Computed values

formula & space group & case & method & mean H–C distance (defect H to 2 C neighbours) [Å] \\
\hline
C & Fd$\bar{3}$m, cubic & hydrogen interstitial, charge 0, D3d symmetry & PBEsol at r²SCAN's lattice & 1.137 \\